compound; case; method; remark; result
amorphous InGaZnO4; "In atom (neighbours O at 2.01, 2.11, 2.16 and 2.30 Å; H at 1.75 Å; nearest metal Ga at 3.01 Å; 1.75 Å from the defect) at an O vacancy holding one H (charge -1; as H on metal; the missing O was bonded to 3 In and 1 Zn; nearest metals Zn at 1.6 Å, In at 2.0 Å, In at 2.3 Å, In at 2.5 Å and Ga at 3.6 Å)"; HSE06 ΔSCF on r2SCAN geometries; "not checked against measurements; a learned potential made the glass; metals trap two of the electrons, and in HSE06 such forms are almost never as stable as charge +1; without the cell's charged background, about 0.2 eV higher per unit of positive charge"; core-level In 3d binding-energy shift (relative to its element's mean in the defect-free film) -0.32 eV
α-quartz SiO2(0001) with 9.7 geminal silanols per nm²; etch step (*O)2Si(OH)2 + H2O(g) + NH3(g) → (*O)Si(OH)3 + *OH + NH3(g) (H2O breaking the Si-O back bond, with NH3 as the proton's relay), 1.44 nm² cell; HSE06-D3(BJ)//r2SCAN+rVV10 with a CCSD(T) cluster correction; "r2SCAN+rVV10 missed its lab check on barriers; a better way to the gas may need less"; overall barrier (largest rise from any state to a later one, desorption included) 1.68 eV
H3O⁺-promoted hydrolysis of the Si–Cl bond of SiCl2(OH)-Cl in aqueous acid; 3 additional explicit H₂O, etchant at 1 mol L⁻¹, associative reaction path; LC-ωPBE-D3(BJ)/SMD//B3LYP-D4; "this method missed its lab check; probably too high, as the hydronium must stay beside the bond"; "Gibbs energy barrier at 25 °C (largest rise from the reactants or any minimum reached first) 74.6 kJ/mol; log10 of the Eyring rate per bond in s⁻¹ (25 °C, 1 mol/L of etchant) -0.3"
gaseous OsOF4; name: tetrafluorooxoosmium; ωB97X-D3(BJ); -; "zero-point energy 0.359 eV; lowest harmonic wavenumber 91 cm-1; highest harmonic wavenumber 1184 cm-1"